NbO₆Sr₂Zr in #14, u: 3.2, j: 0.29, bands: r2scan, kelvin: 600
functional: r2SCAN+DMFT on the frontier bands at 600 K with U = 3.2 eV and J = 0.29 eV, paramagnetic
paramagnetic DMFT energy gap in a low-energy model of the frontier bands: 0.0 eV
paramagnetic-state persistent on-site moment (one Cartesian component) from dynamical mean-field theory on the frontier bands: 0.6 μB

Ba₂F₂Fe₂OTe₂ in #139
functional: DFT-r2SCAN
ΔEf: -2.13 eV/atom

Cl₄F₂NbRb₂ in #12
functional: r2SCAN+rVV10
cell volume per atom: 25.2 A^3/atom

AgK₃S₂ in #72
functional: DFT-HSE06
computed Eg: 3.20 eV

Br₆Cs₂EuNa in #225
functional: DFT-PBE
ΔEf: -1.73 eV/atom

Cu₄O₈Rb₃ in #2
functional: DFT-r2SCAN
maximum atomic magnetic moment μ_max: 0.10 μB
volume magnetization μ0M: 0.05 T
absolute DOS spin polarization at EF: 99 %
ferromagnetic stabilization energy relative to the lowest competing magnetic order: 12 meV per magnetic atom

Cs₃S₄Se₂U₃ in #12
functional: DFT-PBE
ΔEf: -1.31 eV/atom

Be₂O₅Y₂ in #15
functional: DFT-HSE06
computed Eg: 5.99 eV

LiSbO3 in R3c
functional: DFT-r2SCAN
ΔEf: -1.83 eV/atom

Ti2Nb2S7 in P3m1
functional: DFT-r2SCAN
cell volume per atom: 19.6 A^3/atom

FeLa₂MoO₆ in #14
functional: DFT-r2SCAN
crystallographic density Dx: 6.87 g/cm3
E_hull (compound itself excluded from the hull): 50 meV atom⁻¹
atomisation energy per atom: 6.33 eV/atom

NaPbPt in #129
functional: DFT-r2SCAN
magnetic moment per atom: 0.00 Bohr magnetons per atom

CaCdGe in #186
functional: DFT-PBE
magnetic moment per atom: 0.00 Bohr magnetons per atom

Mn3FeCrS5 in C2221
functional: r2SCAN+rVV10
crystallographic density Dx: 3.56 g/cm3
E_hull (compound itself excluded from the hull): 107 meV atom⁻¹
atomisation energy per atom: 4.33 eV/atom

AuCd₂H₂Ir in #123
functional: DFT-r2SCAN
cell volume per atom: 13.2 A^3/atom

CdLaPt in #189
functional: DFT-r2SCAN
ΔEf: -0.95 eV/atom